First-principles data

Crystal & Symmetry & Case & Theory & Remark & Result \\
\hline
freestanding HfO$_2$ membrane with (010) faces and 6 cation layers, derived from the polar oIII polymorph (Pca2_1) & - & polar axis c, with 1 × (O replaced by NH) on each face per 26 Å² cell & r2SCAN+rVV10 & not checked against measurements; sensitive to the arrangement of H; the k-mesh can miss a band edge & depth of the bulk conduction band minimum below the mean vacuum level of the two faces 2.00 eV \\
hexagonal tantalum mononitride & P$\bar{6}$m2, no. 187 & cleavage along the (11$\bar{2}$0) plane, WC-type structure, cut between atomic planes 1.47 Å apart, with Ta and N outermost on both sides & r²SCAN & r2SCAN probably overstates the clean faces' magnetism & maximum local magnetic moment at a rigid opening of 1.4 Å 0.20 Bohr magnetons; maximum local magnetic moment at a rigid opening of 1.9 Å 0.58 Bohr magnetons; maximum local magnetic moment at a rigid opening of 2.6 Å 0.61 Bohr magnetons; maximum local magnetic moment at a rigid opening of 3.6 Å 0.63 Bohr magnetons; largest local moment μ$_{max}$ in the unrelaxed, widely separated halves 0.66 Bohr magnetons \\
aluminium nitride & - & N vacancy (VN), net spin 0 μB at charge +1 and 1 μB at charge 0 & DD-r2SCAN & such values missed their lab check & emission bandwidth at 0 K for electron capture by a center of charge +1 0.52 eV; PL FWHM (0 K, hole capture, initial charge 0) 0.58 eV \\
initially bare Ru(0001), then modified (added O: 4.0 per nm²) & - & recoil ejection of O from the surface, kick along the outward normal to the O atom, which has 3 O-Ru bonds to the surface and is outermost, 0.76 nm² cell at 0 K & r2SCAN molecular dynamics & this method missed its lab check on differences between elements' cohesive energies; from the kinematics of one elastic head-on hit from behind, so not a sputtering threshold & min. He ion impact energy for threshold recoil 9.82 eV; min. Ne ion impact energy for threshold recoil 6.37 eV; min. Ar ion impact energy for threshold recoil 7.70 eV; min. Kr ion impact energy for threshold recoil 11.7 eV; min. Xe ion impact energy for threshold recoil 16.2 eV; critical electron-beam energy for recoil ejection 44.0 keV \\
O vacancy close to the Si(001)/Si$_2$N$_2$O interface & - & 2.8 Å into the amorphous Si2N2O from interface 2, at a site bonded to 2 Si & HSE06 & one site in one model; this method missed its lab check & (+2/0) charge transition level above the Si VBM 0.32 eV; trap level depth E$_c$ − E$_t$ for the +2/0 transition, relative to E$_c$ of silicon 0.81 eV; thermodynamic charge-state transition energy (+2/0) measured from the valence band top of amorphous Si$_2$N$_2$O 2.00 eV; separation between the amorphous Si$_2$N$_2$O conduction-band edge and the +2/0 trap level, E$_C$ − E$_t$ 3.01 eV \\
bare NiSi(010), in the setting Pnma, whose b is the shortest axis & - & Si atom (in FSi; bonded to F, and to Ni and 2 Si of the surface) of reacted SiF2 (split into FSi (on Ni and Si) and F (on Si)), coverage 0.89 per nm² & r2SCAN ΔSCF on r2SCAN+rVV10 geometries & its lab check passed, but had no case like this; the thin slab distorts; the surface is metastable, as it has a lower form; other products may be lower & E$_B$(Si 2p3/2) (E$_F$ = 0, calibrated to one experimental line) 99.96 eV; Si 2p3/2 chemical shift referenced to the substrate's own Si 2p3/2 line 0.40 eV; Si 2p3/2 BE shift from the substrate line (initial-state part only) 0.25 eV; core-hole screening contribution to the Si 2p3/2 BE shift relative to the substrate signal 0.15 eV \\
Sn on Se's site in free-standing monolayer InSe & - & - & HSE06 & such values missed their lab check & transition level ε(−1/−2) measured from the VBM 2.41 eV; transition level ε(−1/−2) measured down from the CBM -0.14 eV; (-1/-2) charge transition level relative to the vacuum level -4.02 eV \\
gaseous TiCl4(OH2) & - & name: aquatetrachlorotitanium & ωB97X-D3(BJ) & - & θ$_{max}$(Cl–Ti–O) 175 ° \\
Ruddlesden-Popper Sr2TiO4 & - & (001) film clamped to the lattice of SrMoO3, space group Fmm2, the ideal Ruddlesden-Popper cell's axes a ≤ b, single domain at 0 K and fixed strain & LDA & the same calculation in r2SCAN+rVV10 missed its lab check; functionals disagree on how polar it is; the cell is polar, so this may be a frozen ferroelectric's response; its symmetry isn't settled & lowest principal static k-value 16.7; median eigenvalue of the static permittivity tensor ε$_s$ 1230; maximum static dielectric eigenvalue ε$_{max}$ 3360 \\
0.5 ML O(3-fold hollow)/Mo(110)-(2×1) & - & C atom (bonded to 2 O and C) of intact adsorbed EtCOOH, coverage 0.89 per nm² & PBEsol ΔSCF on r2SCAN+rVV10 geometries & not checked against measurements & C 1s binding energy shift relative to C bonded to 2 O and C in gas-phase propionic acid, after adding the work function of the adsorbate-free surface -2.23 eV \\
CH3CNC on the (111) surface of rhodium & - & - & rev-vdW-DF2 & - & net charge of the adsorbed species by Bader analysis -0.35 e; adsorbate-induced work function change, one adsorbate per 1.01 nm² -0.30 eV; largest harmonic frequency of the adsorbed species 3020 1/cm \\
cubic gallium(III) phosphide & F$\bar{4}$3m, no. 216 & (110) APB, after sliding sideways from the ideal structure, under 2% tensile biaxial strain in the plane, repeated every 28 Å & r²SCAN & not checked against measurements & calculated energy gap E$_g$ of the pristine crystal (no fault) 1.657 eV \\